{"formula": "Fr2KSb", "sg": "#216", "xc": "HSE", "calculated smallest direct gap [eV]": 1.20}
{"formula": "AsCoGaNi", "sg": "#31", "xc": "r²SCAN", "largest atomic magnetic moment [Bohr magnetons]": 0.58, "μ_0M_s [T]": 0.00, "absolute spin polarisation at the Fermi level [%]": 0.00, "FM stabilisation energy against the most favourable competing order [meV per magnetic atom]": -7}
{"formula": "FeGe3Mn5", "sg": "#193", "xc": "r²SCAN", "remark": "the magnetic order is undecided", "magnetization M [Bohr magnetons per atom]": 0.0}
{"formula": "CuRh5Y6(021) surface", "sg": "#65", "xc": "r²SCAN", "γ_surf [J m⁻²]": 1.4}
{"formula": "GaInNi2O5", "sg": "#3", "xc": "r2SCAN+U", "atomic volume [Å³ per atom]": 11}
{"formula": "Cd4LuMn2S18Sc2Tl3Zn6", "sg": "#164", "xc": "r²SCAN", "atomic volume [Å³ per atom]": 22}
{"formula": "RbLi3TiS4", "sg": "P-43m", "xc": "HSEsol", "magnetization M [Bohr magnetons per atom]": 0.0}
{"formula": "BaSe4W", "sg": "#62", "xc": "r2SCAN+rVV10", "heat of formation [eV per atom]": -1.0}